First-principles data

transition state of the gas-phase reaction Zr(N(CH3)2)4 + cyclo[CH2SiH2CH2SiH2] → Zr(CH2SiH2CH2SiH2N(CH3)2)(N(CH3)2)3, singlet path; second reactant: a molecular model of a carbosilane ring of two Si; surface modeled: a low-k organosilicate; ωB97X-D3(BJ) (remark: another of the model's groups binds in the highest saddle, which may lie too low); breaking Zr–N bond length: 2.33 Å; MBO of the breaking Zr–N bond: 0.34; breaking Si–C bond length: 2.14 Å; MBO of the breaking Si–C bond: 0.66; length of the developing zirconium–carbon bond: 2.58 Å; Mayer bond order (MBO) of the Zr–C bond being formed: 0.33